formula & symmetry & case & method & remark & lowest Γ-point phonon frequency excluding acoustic modes (imaginary reported as negative) [1/cm] \\
\hline
B1 zirconium mononitride & - & +1% biaxial strain in the (001) plane & GGA-PBE & - & 449.3 \\
Fe₃RuPtNi intermetallic & P4mm, #99 & - & SevenNet-l3i5 (machine-learned potential) & not the ground state & 92.45 \\
NaCdSb (sodium cadmium antimonide) & Pnma, #62 & - & GGA-PBEsol & - & 33.79 \\
PbTaO₃ (lead tantalum oxide) & Pm3̄m, #221 & - & DFT-LDA & - & 49.24 \\